hexagonal TlBO2 (space group P-6m2, No. 187) was studied in r2SCAN, where its magnetic moment per atom equals 0.00 Bohr magnetons per atom.